First-principles data

When the (010) surface of ordered Al0.5Ga0.5As [Cm] (7.9 Å thick layer) is calculated with HSE06@PBE, the E_vac − E_VBM is 5.72 eV.